| Compound | Space group | System | Theory | Vacuum work function [eV] |
|---|---|---|---|---|
| (1 0 0)-oriented BaNiZnAs2 surface | #119 | 4.1 Å thin film | vdW-DF | 4.10 |